Calculated properties

Compound & Symmetry & System & Theory & Result \\
\hline
Hf₂GeC MAX phase & - & (101̄0) surface plane & r2SCAN & surface energy σ 1.8 J m⁻² \\
Y₂Li₂Ge₃ & Cmcm, No. 63 & Hᵢ & r2SCAN & binding energy for single-H insertion -0.18 eV; ΔV on adding one H atom 5.0 Å3; net spin moment change of the simulation cell after inserting one hydrogen atom 0.00 μ_B \\